First-principles data

B2Al4N3As3 (space group P3m1) | GGA-PBEsol | E_form: -0.33 eV per atom
CsRbYInO4 (space group P2/m) | DFT-LDA (remark: doubtful: it includes the strain energy of another functional's geometry) | E_form: -2.41 eV per atom
In4PAs3 (space group Pmm2) | PET-OMat-S (machine-learned potential) | E_form: -0.23 eV per atom
BaPdZn2 (space group R-3m) | vdW-DF-cx | E_form: -0.41 eV per atom
La2CaAl (space group P4/mmm) | GGA-PBEsol (remark: doubtful: it relaxed to a cell whose proportions differ from the given one's by over 8%) | E_form: -0.11 eV per atom
IrSF (space group P3m1) | RPA@PBEsol (remark: doubtful: it includes the strain energy of another functional's geometry) | E_form: -0.80 eV per atom
Zr2NiSb (space group Amm2) | r2SCAN+rVV10 | E_form: -0.62 eV per atom
YScCu (space group I4mm) | HSE | E_form: -0.15 eV per atom
Al3NPAs (space group Imm2) | PET-MAD-S 1.6 (machine-learned potential) | E_form: -0.69 eV per atom
Ti3Rh (space group Fm-3m) | MACE-MPA-0 (machine-learned potential) (remark: not the ground state) | E_form: -0.37 eV per atom
Cd3HgS3Te (space group Pmm2) | GGA-PBEsol | E_form: -0.47 eV per atom
LuAlTa2O8 (space group Cmmm) | GGA-PBEsol | E_form: -3.06 eV per atom
RuNiCuAl3 (space group Amm2) | GGA-PBEsol | E_form: -0.36 eV per atom
LaYO2 (space group R-3m) | GGA-PBEsol | E_form: -2.90 eV per atom
α-quartz SiO2 (space group P3221) | DFT-LDA | E_form: -3.15 eV per atom; vs lab value: formation enthalpy = -217.5 kcal/mol (quartz, 298 K)
Ti2IrGe5 (space group C222) | rev-vdW-DF2 (remark: doubtful: it includes the strain energy of another functional's geometry) | E_form: -0.24 eV per atom
LiBaInBi2 (space group I-4m2) | GGA-PBEsol | E_form: -0.60 eV per atom
MgCuInTe2S (space group Cm) | HSE (remark: doubtful: it includes the strain energy of another functional's geometry) | E_form: -0.67 eV per atom
LuIn2AuO6 (space group P-1) | SCAN+rVV10 | E_form: -1.98 eV per atom
ScPd2Zn (space group P4/mmm) | rVV10 | E_form: -0.70 eV per atom
Sr4ZnIn (space group P4/mmm) | MS0 (remark: doubtful: it includes the strain energy of another functional's geometry) | E_form: -0.22 eV per atom
HfZr3C2N2 (space group Pmmm) | r2SCAN+SOC | E_form: -1.57 eV per atom
Cs6OTe2 (space group P-3m1) | r²SCAN | E_form: -1.24 eV per atom
AuAg (space group P-6m2) | GGA-PBEsol | E_form: -0.03 eV per atom; vs lab value: Ag0.5Au0.5 (alloy, Fm-3m): formation enthalpy = -0.95 kcal/mol (solid solution)
CdAg3 (space group P-6m2) | MS-PBEl | E_form: -0.01 eV per atom
LiPdAu6 (space group I4/mmm) | GGA-PBEsol | E_form: -0.18 eV per atom
Sr2Pd2Au2SiGe3 (space group C2) | GGA-PBEsol | E_form: -0.64 eV per atom
NiCo2Al3 (space group P4/mmm) | RPA@r2SCAN | E_form: -0.53 eV per atom
VC (space group Cmcm) | PET-OMat-S (machine-learned potential) | E_form: -0.05 eV per atom; vs lab value: VC (NaCl type, Fm-3m): formation enthalpy = -100.9 kJ/mol, or -0.5229 eV/atom
orthorhombic AgAlO2 | GGA-PBEsol | E_form: -1.88 eV per atom
Ba2SH2 (space group P-3m1) | r²SCAN | E_form: -1.34 eV per atom
Zr3Ga (space group Pm-3n) | SCAN | E_form: -0.36 eV per atom